crystal, symmetry, system, theory, remark, result
β-Si3N4(0001) slab capped with 6.0 OH/nm² and 6.0 NH/nm², -, "etch step (*N)2Si(OH)2 + H2O(g) → (*N)Si(OH)3 + *NH (H2O breaking the Si-N back bond; once the site has reacted with 1 H2O; the site also has a dative bond to *NH2), 1.50 nm² cell", HSE06-D3(BJ)//r2SCAN+rVV10, "r2SCAN+rVV10 missed its lab check on barriers; a higher saddle may lie on the way; includes the relief of any strain from the step before; other bonds change too; the surface is metastable, as it has a lower form", energy barrier for the reverse reaction 2.12 eV
intermediate of the gas-phase reaction Ru(C2H5)Cp(CO)2 + HOSiH2OSiH2OH → Ru(OSiH2OSiH2OH)Cp(CO)2 + C2H6, -, "singlet, whose only reacting bonds are the old Ru-C and the old H-O and the new H-C; path: proton relay through the neighboring OH; second reactant: a molecular model of a pair of neighbouring silanols; surface modeled: silica", PW6B95-D3(BJ)//ωB97X-D3(BJ), not checked against measurements, "H_rel (298 K, separated reactants as zero) 113.8 kJ/mol"
Ga2O3 with an amorphous structure, -, "reaction Ga-O + HCl → Ga-Cl + H-O of one molecule with one Ga-O bond, at one 1.84 Å bond picked for a low transition state, with the attacked Ga bonded to 4 O, and the leaving O to 3 Ga at angles of 94° and 118° to the bond", r2SCAN on r2SCAN+rVV10 geometries, the same calculation in r2SCAN+rVV10 missed its lab check on reaction energies; a learned potential made the glass; other bonds change too; the search is unsure in glasses with a metal; the molecule splits at another bond first; the attacked bond doesn't fully break, "ΔE_rxn (vs. free molecule + empty glass, negative = favourable) -0.11 eV"
CoSi, P213, "free-standing 1.75 nm thick (100) film, 32 atomic layers, both faces Co/Si-terminated and cut 0.87 Å above the next Co/Si layer, with 5.2 F atoms/nm² adsorbed in an ordered layer on the top face, 300 K, current along the more conductive in-plane <100> axis", r2SCAN, "not checked against measurements; magnetic here, unlike the bulk, perhaps spuriously; functionals differ widely on its moments", ballistic conductance per unit width G/W 3.97 G₀/nm; conductance per unit cross-section in the ballistic limit 0.175 ×10¹⁵ S/m²; ratio of ballistic conductance per cross-sectional area to that of the bulk 2.67; conductivity relative to bulk at the same constant relaxation time 2.87; majority-spin fraction of the ballistic conductance 53 %; ballistic conductance relative to the clean film along the same crystal direction 0.899
amorphous In-Ga-O with In:Ga = 2:1, -, "Ga atom (bonded to 4 O; to 5 O without the defect; 2.15 Å from the defect) at an O vacancy (charge +2; the missing O was bonded to 2 In and 2 Ga; nearest metals In at 2.1 Å, Ga at 2.2 Å, In at 2.2 Å, Ga at 2.5 Å and Ga at 3.7 Å)", r2SCAN, such values missed their lab check; a learned potential made the glass, nuclear quadrupole coupling constant C_Q of ⁷¹Ga 19.4 MHz; η_Q 0.35
indium(III) phosphide, -, "In-site As, charge +1, spin 1/2, about Td symmetry, nucleus: In with 4 P at 2.55 to 2.56 Å, 6.47 Å from the atom with the most spin, mean of 12 alike", HSE06, the isotropic part lacks core polarization, isotropic part of the ¹¹⁵In hyperfine interaction -2.53 MHz; b(¹¹⁵In) (A∥ = a + 2b) -0.16 MHz
Al(CH3) adsorbed on the (100) facet of NiAl with Al as the terminating layer, -, -, rev-vdW-DF2, -, net QTAIM charge on the adsorbate 0.27 e; change in work function due to adsorption of one adsorbate per 1.0 nm² 0.20 eV; highest unscaled harmonic adsorbate frequency ω_max 3015 cm⁻¹
atomic Si adsorbed on Mo(321) precovered with 5.4 Si per nm², -, 1.11 nm² cell, optB88-vdW//rev-vdW-DF2, the same calculation in rev-vdW-DF2 missed its lab check on clean surfaces, formation energy referenced to gas-phase SiH4 and H2 -0.59 eV; change in E_ads with respect to the pristine surface (positive = less strongly bound) 1.05 eV
gaseous TaClBr2, -, name: dibromochlorotantalum, binary-encounter-Bethe (BEB) theory on G0W0 levels//ωB97X-D3(BJ), not checked against measurements; a ground state's spin is unsure, peak value of the total electron ionisation cross-section Q_ion 17.1 Å²; electron kinetic energy at the ionisation cross-section peak (E_peak) 62 eV
the gas-phase abstraction Rh(C2H4)2(acac) + F → Rh(CH3C(O)CHC(CH2)O)(C2H4)2 + HF, -, acac: acetylacetonate, PBE0-D3(BJ)//ωB97X-D3(BJ), the same calculation in ωB97M-V missed its lab check on transition metals' reaction enthalpies, molar reaction enthalpy Δ_rH at T = 298 K -169.3 kJ/mol
reaction CO* → C* + O* on Al-terminated D023-ZrAl3(110), -, -, r2SCAN+rVV10//rev-vdW-DF2, not checked against measurements, "reaction energy relative to isolated adsorbed species, without coadsorbate interactions -1.75 eV"
F out-diffusion at the Ni/Si-terminated NiSi(111) surface, -, "axes b < a < c, the most weakly bound atom of an adsorbed layer of 10.4 F atoms/nm² (8 per cell), with the others left on the surface, from its most stable site 2.15 to 4.3 Å deep to that up to 2.15 Å deep", r2SCAN+rVV10 on rescaled rev-vdW-DF2 geometries, "not checked against measurements; a host atom moved far off its site; the saddle leads to a state with a displaced host atom; not the effective barrier, as the route passes a lower minimum that would trap the atom", "energy of the saddle point relative to the starting site, without zero-point energy 0.96 eV"
amorphous In-Ga-Zn oxide (In:Ga:Zn = 10:1:1), -, "O atom (bonded to 3 In; 3.27 Å from the defect) at interstitial H (charge -1; as H on metal; nearest metals Ga at 1.6 Å, In at 2.9 Å, In at 3.1 Å, Zn at 3.2 Å and In at 3.3 Å)", r2SCAN, such values missed their lab check; a learned potential made the glass; the structure isn't a minimum in HSE06; usually not the lowest form at this charge, electric quadrupole coupling constant C_Q of the O-17 nucleus 5.74 MHz; η_Q 0.13
gaseous SiH3Br, -, name: bromosilane, binary-encounter-Bethe (BEB) theory on G0W0 levels//ωB97X-D3(BJ), not checked against measurements, "σ_ion (total, electron impact, 100 eV) 8.08 Å²; σ_ion (total, electron impact, 200 eV) 5.96 Å²; σ_ion (total, electron impact, 500 eV) 3.30 Å²; σ_ion (total, electron impact, 1000 eV) 1.95 Å²"
inward diffusion of S at the Si-terminated NiSi2(111) surface, -, "2.0 S atoms/nm², from its most stable site up to 2.58 Å deep to that 2.58 to 5.16 Å deep", BEEF-vdW on rescaled rev-vdW-DF2 geometries, "not checked against measurements; a host atom moved far off its site; metastable, as a structure with a displaced host atom lies lower; a whole plane shifted sideways, so it may depend on the slab's size; not the effective barrier, as the route passes a lower minimum that would trap the atom", "energy of the saddle point relative to the starting site, without zero-point energy 0.89 eV"
hafnium, P63/mmc, "cleavage along the (0001) plane, cut between atomic planes 2.52 Å apart", r2SCAN, not checked against measurements; r2SCAN probably overstates the clean faces' magnetism, "relaxed cleavage energy (sum over both faces, 1×1 cell) 3.86 J/m^2; unrelaxed cleavage energy (total for both faces) 4.05 J/m^2; maximum traction under rigid separation 21.5 GPa; opening displacement at peak traction 0.8 Å; unrelaxed cleavage energy per broken bond 0.74 eV"
bilayer of GaSe-type Ga2SeTe (Se-Ga-Ga-Te from the bottom) on ZrSe2 in AbC AbbA stacking, -, "sites lettered from the bottom, anions in capitals, strained to a common lattice", optB86b-vdW, "not checked against measurements; rough, as the gap is nearly or fully closed", E_VBM − E_vac (top side) -4.901 eV; CB edge position vs. top vacuum level -4.861 eV
the reaction Ir(EtCp)(cod)* → Ir(cyclo[CCH2CH2CHCHCH2CH2CH])(EtCp)* + H* on Ir(111) precovered with 3.7 CO per nm², -, "1.61 nm² cell, cod: 1,5-cyclooctadiene", rev-vdW-DF2, -, "transition-state C–H bond length for the bond being broken 1.69 Å; absolute value of the transition-state imaginary frequency, frozen slab 812 cm⁻¹; Bader charge on the adsorbate in the transition state (net) 0.33 e; ZPE(TS) − ZPE(reactant state) -0.17 eV"
monoclinic ZrO2, P21/c, "Ca on Zr's site next to interstitial H, charge 0, spin 1/2, about C1 symmetry, nucleus: Zr with 7 O at 2.05 to 2.32 Å, 2.14 Å from the atom with the most spin", HSE06, this charge is never the stable one; the isotropic part is numerically unsure by about 3 MHz; the isotropic part lacks core polarization, ⁹¹Zr isotropic hyperfine coupling constant 10.1 MHz
polar orthorhombic (Pca21) Hf0.5Zr0.5O2 with Gd on 12.5% of the cation sites and compensating vacancies on 3.12% of the O sites, -, "(001) film at +2% biaxial strain, one quasi-random Hf14Zr14Gd4O62 cell, uniform polarization reversal with oxygen crossing the cation planes, through Pbcm", r2SCAN+rVV10, not checked against measurements, "polarization reversal barrier 168.8 meV per formula unit; energy of the polarization-reversed state with respect to the starting state, for a fixed dopant arrangement 27.1 meV per formula unit; P_s along c (ΔP/2) 69.6 μC/cm²"
InP (F-43m) with N on 1.56% of the P sites (3.1×10²⁰ cm⁻³), -, "periodic array of neutral dopants, at the undoped r2SCAN+rVV10 lattice, no spin-orbit coupling", r2SCAN, not checked against measurements, energy of the lowest split conduction-band-edge level in the doped crystal relative to the undoped edge -0.280 eV; unfolded spectral weight of the lowest component of the split conduction band minimum 69 %; conduction band edge shift ΔE_c on doping (second-lowest split level) 0.396 eV; spectral weight of the second-lowest level of the split conduction band edge 29 %
gas-phase reaction W(CO)5(CNMe) → W(CO)4(CNMe) + CO, -, CNMe: methyl isocyanide, a collision-limit estimate on PBE0-D3(BJ), not checked against measurements, "log10 k_∞ (s⁻¹), upper bound, 200 °C -3.2; log10 k_∞ (s⁻¹), upper bound, 300 °C 0.6; log10 k_∞ (s⁻¹), upper bound, 400 °C 3.3"
a shorted capacitor of polar (Pca21) HfO2 (001) between W(110) electrodes, -, "8 cation planes thick, bcc W strained to fit the film, abrupt single-domain model, polarization counted from cubic fluorite, with 1 O removed for each outermost cation at its top interface, polarized toward the top interface, planes counted from the interface that the polarization points away from", r2SCAN+rVV10, not checked against measurements, N(E_F) in cation plane 1 0.12 per eV per cation; N(E_F) in cation plane 2 0.0075 per eV per cation; N(E_F) in cation plane 3 0.00043 per eV per cation; N(E_F) in cation plane 4 5.3e-05 per eV per cation; N(E_F) in cation plane 5 0.00030 per eV per cation; N(E_F) in cation plane 6 0.0045 per eV per cation
dissociation of adsorbed C2H2 into 2 adsorbed CH on Rh(100), -, -, harmonic transition-state theory on RPBE//rev-vdW-DF2, -, "log10 of the rate constant of the forward reaction in s⁻¹ at 200 °C 0.3; log10 of the rate constant of the forward reaction in s⁻¹ at 300 °C 2.5; log10 of the rate constant of the forward reaction in s⁻¹ at 400 °C 4.1; log10 of the reverse rate constant in s⁻¹ at 300 °C, per site at unit coverages -2.5; log10 of the reaction probability per gas-surface collision at 300 °C 0.0"
platinum dialuminide, Fm-3m, N at a vacancy of Pt near Pt on Al's site, LAK + defect scattering theory, not checked against measurements, "residual resistivity increase per at.% of defects, dilute limit 18.1 μΩ cm per at.%"
hafnon (hafnium orthosilicate), -, "Hf-site Ti, charge -1, spin 1/2, about D2d symmetry, nucleus: Si with 4 O at 1.61 to 1.63 Å, 3.6 Å from the atom with the most spin, mean of 4 alike", DD-PBE0 on HSE06 geometries, the isotropic part lacks core polarization, isotropic hyperfine interaction with the ²⁹Si nucleus 0.88 MHz; anisotropic HF interaction constant b for ²⁹Si (defined by A∥ = a + 2b) 0.26 MHz
amorphous In-Ga-Zn oxide (In:Ga:Zn = 2:1:3), -, "O atom (bonded to 2 In and 2 Zn; 3.29 Å from the defect) at an O vacancy (charge 0; the missing O was bonded to 2 In and 2 Zn; nearest metals In at 1.6 Å, Zn at 1.8 Å, In at 2.3 Å, Zn at 2.5 Å and Zn at 3.4 Å)", r2SCAN, not checked against measurements; a learned potential made the glass; with the core hole its sign may differ, "O 1s binding energy shift in the initial-state approximation, relative to the O mean in the pristine film -0.09 eV; change in the atom's initial-state O 1s binding energy on introducing the defect -0.09 eV"
cubic diamond (carbon), -, "single vacancy next to a substitutional O impurity, net spin 0 μB at charge +2 and 1 μB at charge +1", HISS, "may be a broken-symmetry spin state; such barriers missed their lab check, and real ones can be far lower", "classical barrier for hole capture at charge state +1 (configuration-coordinate diagram) 0.00 eV; nonradiative hole capture barrier in the Marcus approximation, charge state +1 before capture 0.00 eV"
F-43m phase of AlSb with Se-for-Sb substitution at 6.25% of the Sb positions (doping level 1.1×10²¹ cm⁻³), -, "periodic array of neutral dopants, at the undoped r2SCAN+rVV10 lattice, no spin-orbit coupling", TASK on r2SCAN geometries, not checked against measurements, position of the L conduction-band minimum relative to E_c before doping 0.373 eV; Δ(E_L − E_c) of the L conduction valley on doping -0.034 eV; position of the Γ conduction-band minimum relative to E_c before doping 0.956 eV
hydrogen interstitial (H_i) in a-In-Ga-Zn-O with In:Ga:Zn = 4:1:1, -, "174-atom sample no. 6, Fermi level at the conduction band minimum, against ½H2", HSE06, "a learned potential made the glass; the activation energy is too high, to judge by measurements", ΔE_f(min) + ΔE_m(long-range) for charge state +1 -0.17 eV
"ZrO2 in the polar orthorhombic phase (space group Pca2_1, No. 29) with uncompensated V_O on 1.56% of O sites", -, "clamped to the polar phase's (001) plane at -2% biaxial strain, in its own lowest orientation, Zr32O63 cell", r2SCAN, not checked against measurements, energy relative to the polar orthorhombic Pca2_1 film -20.9 meV per formula unit
otherwise clean Si(001)-2×1 with one C atom at the nearest like top-layer site not bonded to the site, -, "reaction PH2* → PH* + H* (decomposition of an adsorbed fragment; the group's H moves to a surface Si atom that is two bonds from its site) at the two atoms of one dimer (Si-PH2 and Si-H), 2.36 nm² cell", transition-state theory on HSE06-D3(BJ)//r2SCAN+rVV10, r2SCAN+rVV10 missed its lab check on barriers; a bare dimer is flat rather than buckled in some state, "log10 of the rate coefficient for crossing the barrier, in s⁻¹, at 400 °C 5.1; log10 of the rate coefficient for crossing the barrier, in s⁻¹, at 600 °C 6.8; log10 of the rate coefficient for crossing the barrier, in s⁻¹, at 800 °C 7.9; log10 of the rate coefficient for crossing the barrier, in s⁻¹, at 1000 °C 8.6"